Computed values

With DFT (r2SCAN), we obtain for Ce-doped InGaZnO<sub>4</sub> (R3m, 25% of In sites substituted, 3.1×10²¹ cm⁻³) (gallium and zinc occupying different crystal layers, neutral dopant superlattice, r2SCAN cell parameters of the undoped host, SOC excluded) (remark: the same calculation in HSE06 missed its lab check; dopant states pin the Fermi level, so the carrier count is an estimate) a ΔE<sub>BM</sub> (pristine host, rigid-band model, equal electron density) of 0.921 eV, a rigid-band conductivity effective mass of the pure host at the same free-electron density of 0.375 m_e and an unscreened ħω_p (undoped host, rigid bands, same electron concentration) of 1.54 eV.
Calculations on antimony-doped germanium (Fd-3m) with a substitutional dopant concentration of 2.0×10²⁰ cm⁻³ (0.463 at.%) (neutral dopants in a periodic supercell, undoped r2SCAN lattice parameters, without SOC, CBM taken at L) with LAK on r2SCAN geometries (remark: the same calculation in HSE06 missed its lab check; the sampled k-points may miss some valleys) yield an optical bandgap increase of the undoped host with as many excess electrons in a homogeneous neutralizing background of 0.168 eV, an optical effective mass m*<sub>opt</sub> of the dopant-free host with as many extra electrons and a uniform neutralizing background of 0.151 m_e and an unscreened plasma energy E<sub>p</sub> of the undoped host with an equal conduction-electron density on a uniform positive background of 1.36 eV.
Calculations on bismuth-doped germanium (Fd-3m) with a substitutional dopant concentration of 3.4×10²⁰ cm⁻³ (0.781 at.%) (neutral dopants in a periodic supercell, undoped r2SCAN lattice parameters, without SOC, CBM taken at L) with TASK on r2SCAN geometries (remark: the same calculation in HSE06 missed its lab check) yield a ΔE<sub>BM</sub> (pristine host, rigid-band model, equal electron density) of 0.375 eV, a rigid-band conductivity effective mass of the pure host at the same free-electron density of 0.150 m_e and an unscreened ħω_p (undoped host, rigid bands, same electron concentration) of 1.77 eV.
With TASK on r2SCAN geometries, we obtain for monoclinic Ga<sub>2</sub>O<sub>3</sub> (β phase, C2/m) with a substitutional Hf density of 6.3×10²⁰/cm³ (1.67% of the Ga lattice sites) (neutral dopants periodically arranged on sites with 6-fold oxygen coordination, undoped lattice constants from r2SCAN, SOC omitted) (remark: the same calculation in HSE06 missed its lab check) a ΔE<sub>BM</sub> (pristine host, rigid-band model, equal electron density) of 0.781 eV, a rigid-band conductivity effective mass of the pure host at the same free-electron density of 0.406 m_e and an unscreened ħω_p (undoped host, rigid bands, same electron concentration) of 1.47 eV.
Calculations on the monoclinic β polymorph of Ga<sub>2</sub>O<sub>3</sub> (C2/m) with Ga-site Ge doping (site fraction 8.33%, dopant density 3.2×10²¹/cm³) (periodic supercell, dopant charge state q = 0, site next to 4 O, undoped r2SCAN cell parameters, site point group m, SOC not included) with TASK on r2SCAN geometries (remark: the same calculation in HSE06 missed its lab check; another form is close in energy, and other methods may prefer it) yield a ΔE<sub>BM</sub> (pristine host, rigid-band model, equal electron density) of 1.821 eV, a rigid-band conductivity effective mass of the pure host at the same free-electron density of 0.597 m_e and an unscreened ħω_p (undoped host, rigid bands, same electron concentration) of 2.71 eV.
Calculations on InP (F-43m) with Te on 1.56% of the P sites (3.1×10²⁰ cm⁻³) (periodic array of neutral dopants, at the undoped r2SCAN+rVV10 lattice, no spin-orbit coupling) with DFT (r2SCAN) (remark: the same calculation in HSE06 missed its lab check) yield a ΔE<sub>BM</sub> (pristine host, rigid-band model, equal electron density) of 0.893 eV, a rigid-band conductivity effective mass of the pure host at the same free-electron density of 0.258 m_e and an unscreened ħω_p (undoped host, rigid bands, same electron concentration) of 1.28 eV.
With HSE06 on r2SCAN geometries, we obtain for bulk InP (F-43m) in which 3.7% of the phosphorus sites are occupied by silicon (impurity density 7.3×10²⁰ cm⁻³) (periodic doping, neutral charge state, lattice vectors held at pristine r2SCAN+rVV10 values, SOC off) (remark: this method missed its lab check) an increase in the optical gap ΔE<sub>g</sub>,opt of 0.229 eV, an optical effective mass of holes m*<sub>opt</sub> of 0.503 m_e and an unscreened plasma energy ħω_p of 1.41 eV.
With DFT (r2SCAN), we obtain for Nb-doped ZnO (P63mc, 2.78% of Zn sites substituted, 1.2×10²¹ cm⁻³) (periodic array of neutral dopants, at the undoped r2SCAN lattice, site symmetry m, no spin-orbit coupling) (remark: the same calculation in HSE06 missed its lab check; another form is close in energy, and other methods may prefer it; dopant states pin the Fermi level, so the carrier count is an estimate) a ΔE<sub>BM</sub> (pristine host, rigid-band model, equal electron density) of 1.538 eV, a rigid-band conductivity effective mass of the pure host at the same free-electron density of 0.503 m_e and an unscreened ħω_p (undoped host, rigid bands, same electron concentration) of 2.05 eV.
Calculations on InGaZnO4 (R3m) with Sn on 11.1% of the In sites (1.4×10²¹ cm⁻³) (crystal with Ga and Zn in separate layers, periodic array of neutral dopants, at the undoped r2SCAN lattice, no spin-orbit coupling) with DFT (r2SCAN) (remark: the same calculation in HSE06 missed its lab check) yield a ΔE<sub>BM</sub> (pristine host, rigid-band model, equal electron density) of 1.350 eV, a rigid-band conductivity effective mass of the pure host at the same free-electron density of 0.467 m_e and an unscreened ħω_p (undoped host, rigid bands, same electron concentration) of 2.01 eV.
Calculations on aluminum-doped germanium (Fd-3m) with a substitutional dopant concentration of 8.1×10²⁰ cm⁻³ (1.85 at.%) (neutral dopants in a periodic supercell, undoped r2SCAN lattice parameters, without SOC, CBM taken at L) with TASK on r2SCAN geometries (remark: the same calculation in HSE06 missed its lab check) yield a Burstein–Moss shift ΔE<sub>BM</sub> (undoped host, rigid bands, same hole concentration) of 0.735 eV, an optical effective mass of the undoped host at the same hole concentration in the rigid-band approximation of 0.274 m_e and an unscreened ħω_p (undoped host, rigid bands, same hole concentration) of 2.02 eV.
Calculations on InAs (F-43m) with Mg on 6.25% of the In sites (1.1×10²¹ cm⁻³) (periodic array of neutral dopants, at the undoped r2SCAN+rVV10 lattice, no spin-orbit coupling) with TASK on r2SCAN geometries (remark: the same calculation in HSE06 missed its lab check) yield an increase in the optical gap ΔE<sub>g</sub>,opt of 0.745 eV, an optical effective mass of holes m*<sub>opt</sub> of 0.515 m_e and an unscreened plasma energy ħω_p of 1.72 eV.
With HSE06 on r2SCAN geometries, we obtain for ZnO (P63mc) with Sc on 6.25% of the Zn sites (2.6×10²¹ cm⁻³) (periodic array of neutral dopants, at the undoped r2SCAN lattice, no spin-orbit coupling) (remark: this method missed its lab check) a ΔE<sub>BM</sub> (pristine host, rigid-band model, equal electron density) of 1.999 eV, a rigid-band conductivity effective mass of the pure host at the same free-electron density of 0.550 m_e and an unscreened ħω_p (undoped host, rigid bands, same electron concentration) of 2.57 eV.
Calculations on Ge (Fd-3m) with Ga on 1.56% of the Ge sites (6.8×10²⁰ cm⁻³) (periodic array of neutral dopants, at the undoped r2SCAN lattice, no spin-orbit coupling, conduction band edge taken at L) with DFT (r2SCAN) (remark: the same calculation in HSE06 missed its lab check) yield an increase in the optical gap ΔE<sub>g</sub>,opt of 0.607 eV, an optical effective mass of holes m*<sub>opt</sub> of 0.287 m_e and an unscreened plasma energy ħω_p of 1.81 eV.
Calculations on SnO<sub>2</sub> (P42/mnm) at a substitutional F doping level of 5.7×10²⁰/cm³ (1.04% of O positions) (non-SOC calculation, ordered array of neutral impurities, host at its undoped r2SCAN lattice constants) with LAK on r2SCAN geometries (remark: the same calculation in HSE06 missed its lab check) yield a ΔE<sub>BM</sub> (pristine host, rigid-band model, equal electron density) of 0.990 eV, a rigid-band conductivity effective mass of the pure host at the same free-electron density of 0.350 m_e and an unscreened ħω_p (undoped host, rigid bands, same electron concentration) of 1.50 eV.
Calculations on phosphorus-doped germanium (Fd-3m) with a substitutional dopant concentration of 8.1×10²⁰ cm⁻³ (1.85 at.%) (neutral dopants in a periodic supercell, undoped r2SCAN lattice parameters, without SOC, CBM taken at L) with HSE06 on r2SCAN geometries (remark: this method missed its lab check) yield a ΔE<sub>BM</sub> (pristine host, rigid-band model, equal electron density) of 0.502 eV, a rigid-band conductivity effective mass of the pure host at the same free-electron density of 0.176 m_e and an unscreened ħω_p (undoped host, rigid bands, same electron concentration) of 2.52 eV.
Calculations on Ge-doped ZnO (P63mc, 2.78% of Zn sites substituted, 1.2×10²¹ cm⁻³) (non-SOC calculation, ordered array of neutral impurities, host at its undoped r2SCAN lattice constants) with HSE06 on r2SCAN geometries (remark: this method missed its lab check) yield a ΔE<sub>BM</sub> (pristine host, rigid-band model, equal electron density) of 1.887 eV, a rigid-band conductivity effective mass of the pure host at the same free-electron density of 0.533 m_e and an unscreened ħω_p (undoped host, rigid bands, same electron concentration) of 2.47 eV.
Calculations on bulk InP (F-43m) in which 1.56% of the indium sites are occupied by silicon (impurity density 3.1×10²⁰ cm⁻³) (periodic doping, neutral charge state, lattice vectors held at pristine r2SCAN+rVV10 values, SOC off) with LAK on r2SCAN geometries (remark: the same calculation in HSE06 missed its lab check; the sampled k-points may miss some valleys) yield an optical bandgap increase of the undoped host with as many excess electrons in a homogeneous neutralizing background of 0.806 eV, an optical effective mass m*<sub>opt</sub> of the dopant-free host with as many extra electrons and a uniform neutralizing background of 0.280 m_e and an unscreened plasma energy E<sub>p</sub> of the undoped host with an equal conduction-electron density on a uniform positive background of 1.23 eV.
With HSE06 on r2SCAN geometries, we obtain for bulk InAs (F-43m) in which 3.12% of the indium sites are occupied by germanium (impurity density 5.6×10²⁰ cm⁻³) (periodic doping, neutral charge state, lattice vectors held at pristine r2SCAN+rVV10 values, SOC off) (remark: this method missed its lab check; the sampled k-points may miss some valleys) an optical bandgap increase of the undoped host with as many excess electrons in a homogeneous neutralizing background of 1.449 eV, an optical effective mass m*<sub>opt</sub> of the dopant-free host with as many extra electrons and a uniform neutralizing background of 0.229 m_e and an unscreened plasma energy E<sub>p</sub> of the undoped host with an equal conduction-electron density on a uniform positive background of 1.83 eV.
Calculations on Si-doped GaAs (F-43m, 6.25% of As sites substituted, 1.4×10²¹ cm⁻³) (non-SOC calculation, ordered array of neutral impurities, host at its undoped r2SCAN lattice constants) with LAK on r2SCAN geometries (remark: the same calculation in HSE06 missed its lab check) yield a Burstein–Moss shift ΔE<sub>BM</sub> (undoped host, rigid bands, same hole concentration) of 0.627 eV, an optical effective mass of the undoped host at the same hole concentration in the rigid-band approximation of 0.453 m_e and an unscreened ħω_p (undoped host, rigid bands, same hole concentration) of 2.05 eV.
Calculations on Ia-3 In<sub>2</sub>O<sub>3</sub> with 9.5×10²⁰ Ti atoms/cm³ occupying 3.12% of the In positions (charge-neutral periodic doping, site bonded to 6 oxygen atoms, cell fixed to the undoped r2SCAN lattice, dopant site symmetry 2, no spin-orbit interaction) with DFT (r2SCAN) (remark: the same calculation in HSE06 missed its lab check; another form is close in energy, and other methods may prefer it) yield a ΔE<sub>BM</sub> (pristine host, rigid-band model, equal electron density) of 1.221 eV, a rigid-band conductivity effective mass of the pure host at the same free-electron density of 0.389 m_e and an unscreened ħω_p (undoped host, rigid bands, same electron concentration) of 1.84 eV.
Calculations on Ge (Fd-3m) substitutionally doped with 1.4×10²¹ cm⁻³ Te (3.12 at.%) (neutral dopants in a periodic supercell, undoped r2SCAN lattice parameters, without SOC, CBM taken at L) with HSE06 on r2SCAN geometries (remark: this method missed its lab check; the sampled k-points may miss some valleys) yield an optical bandgap increase of the undoped host with as many excess electrons in a homogeneous neutralizing background of 0.685 eV, an optical effective mass m*<sub>opt</sub> of the dopant-free host with as many extra electrons and a uniform neutralizing background of 0.240 m_e and an unscreened plasma energy E<sub>p</sub> of the undoped host with an equal conduction-electron density on a uniform positive background of 3.97 eV.
With TASK on r2SCAN geometries, we obtain for the R3m phase of InGaZnO<sub>4</sub> with tin impurities occupying 4% of the indium lattice sites (4.9×10²⁰ per cm³) (gallium and zinc occupying different crystal layers, neutral dopant superlattice, r2SCAN cell parameters of the undoped host, SOC excluded) (remark: the same calculation in HSE06 missed its lab check) a ΔE<sub>BM</sub> (pristine host, rigid-band model, equal electron density) of 0.721 eV, a rigid-band conductivity effective mass of the pure host at the same free-electron density of 0.369 m_e and an unscreened ħω_p (undoped host, rigid bands, same electron concentration) of 1.35 eV.
With LAK on r2SCAN geometries, we obtain for hexagonal ZnO (P63mc) in which Ge substitutes for 1.39% of the Zn (dopant concentration 5.9×10²⁰ cm⁻³) (non-SOC calculation, ordered array of neutral impurities, host at its undoped r2SCAN lattice constants) (remark: the same calculation in HSE06 missed its lab check) a ΔE<sub>BM</sub> (pristine host, rigid-band model, equal electron density) of 1.319 eV, a rigid-band conductivity effective mass of the pure host at the same free-electron density of 0.469 m_e and an unscreened ħω_p (undoped host, rigid bands, same electron concentration) of 1.86 eV.
Calculations on bulk InP (F-43m) in which 1.56% of the phosphorus sites are occupied by selenium (impurity density 3.1×10²⁰ cm⁻³) (periodic doping, neutral charge state, lattice vectors held at pristine r2SCAN+rVV10 values, SOC off) with TASK on r2SCAN geometries (remark: the same calculation in HSE06 missed its lab check; the sampled k-points may miss some valleys) yield an optical bandgap increase of the undoped host with as many excess electrons in a homogeneous neutralizing background of 0.703 eV, an optical effective mass m*<sub>opt</sub> of the dopant-free host with as many extra electrons and a uniform neutralizing background of 0.266 m_e and an unscreened plasma energy E<sub>p</sub> of the undoped host with an equal conduction-electron density on a uniform positive background of 1.26 eV.
With HSE06 on r2SCAN geometries, we obtain for W-substituted SnO<sub>2</sub> (P42/mnm, Sn-site dopant fraction x = 4.17%, N_W = 1.1×10²¹ cm⁻³) (non-SOC calculation, ordered array of neutral impurities, host at its undoped r2SCAN lattice constants) (remark: this method missed its lab check; dopant states pin the Fermi level, so the carrier count is an estimate) a ΔE<sub>BM</sub> (pristine host, rigid-band model, equal electron density) of 1.238 eV, a rigid-band conductivity effective mass of the pure host at the same free-electron density of 0.354 m_e and an unscreened ħω_p (undoped host, rigid bands, same electron concentration) of 1.76 eV.
With TASK on r2SCAN geometries, we obtain for GaAs (F-43m) with Be on 6.25% of the Ga sites (1.4×10²¹ cm⁻³) (periodic array of neutral dopants, at the undoped r2SCAN lattice, no spin-orbit coupling) (remark: the same calculation in HSE06 missed its lab check) an increase in the optical gap ΔE<sub>g</sub>,opt of 0.705 eV, an optical effective mass of holes m*<sub>opt</sub> of 0.434 m_e and an unscreened plasma energy ħω_p of 2.09 eV.
Calculations on Ge (Fd-3m) with Ga on 1.85% of the Ge sites (8.1×10²⁰ cm⁻³) (periodic array of neutral dopants, at the undoped r2SCAN lattice, no spin-orbit coupling, conduction band edge taken at L) with LAK on r2SCAN geometries (remark: the same calculation in HSE06 missed its lab check) yield a Burstein–Moss shift ΔE<sub>BM</sub> (undoped host, rigid bands, same hole concentration) of 0.660 eV, an optical effective mass of the undoped host at the same hole concentration in the rigid-band approximation of 0.303 m_e and an unscreened ħω_p (undoped host, rigid bands, same hole concentration) of 1.92 eV.
With LAK on r2SCAN geometries, we obtain for C-doped InP (F-43m, 6.25% of P sites substituted, 1.2×10²¹ cm⁻³) (periodic doping, neutral charge state, lattice vectors held at pristine r2SCAN+rVV10 values, SOC off) (remark: the same calculation in HSE06 missed its lab check) a Burstein–Moss shift ΔE<sub>BM</sub> (undoped host, rigid bands, same hole concentration) of 0.461 eV, an optical effective mass of the undoped host at the same hole concentration in the rigid-band approximation of 0.575 m_e and an unscreened ħω_p (undoped host, rigid bands, same hole concentration) of 1.71 eV.
Calculations on La-doped ZnO (P63mc, 2.78% of Zn sites substituted, 1.2×10²¹ cm⁻³) (non-SOC calculation, ordered array of neutral impurities, host at its undoped r2SCAN lattice constants) with HSE06 on r2SCAN geometries (remark: this method missed its lab check) yield a ΔE<sub>BM</sub> (pristine host, rigid-band model, equal electron density) of 1.320 eV, a rigid-band conductivity effective mass of the pure host at the same free-electron density of 0.447 m_e and an unscreened ħω_p (undoped host, rigid bands, same electron concentration) of 1.90 eV.
With DFT (r2SCAN), we obtain for hexagonal GaN (P63mc) in which Ge substitutes for 2.08% of the Ga (dopant concentration 9.2×10²⁰ cm⁻³) (non-SOC calculation, ordered array of neutral impurities, host at its undoped r2SCAN lattice constants) (remark: the same calculation in HSE06 missed its lab check) a ΔE<sub>BM</sub> (pristine host, rigid-band model, equal electron density) of 1.330 eV, a rigid-band conductivity effective mass of the pure host at the same free-electron density of 0.420 m_e and an unscreened ħω_p (undoped host, rigid bands, same electron concentration) of 1.73 eV.
With DFT (r2SCAN), we obtain for the R3m phase of InGaZnO<sub>4</sub> with titanium impurities occupying 6.25% of the zinc lattice sites (7.7×10²⁰ per cm³) (gallium and zinc occupying different crystal layers, neutral dopant superlattice, r2SCAN cell parameters of the undoped host, SOC excluded) (remark: the same calculation in HSE06 missed its lab check) a ΔE<sub>BM</sub> (pristine host, rigid-band model, equal electron density) of 1.439 eV, a rigid-band conductivity effective mass of the pure host at the same free-electron density of 0.498 m_e and an unscreened ħω_p (undoped host, rigid bands, same electron concentration) of 2.06 eV.
Calculations on bulk GaAs (F-43m) in which 3.7% of the arsenic sites are occupied by carbon (impurity density 8.1×10²⁰ cm⁻³) (non-SOC calculation, ordered array of neutral impurities, host at its undoped r2SCAN lattice constants) with TASK on r2SCAN geometries (remark: the same calculation in HSE06 missed its lab check) yield an increase in the optical gap ΔE<sub>g</sub>,opt of 0.144 eV, an optical effective mass of holes m*<sub>opt</sub> of 0.417 m_e and an unscreened plasma energy ħω_p of 1.64 eV.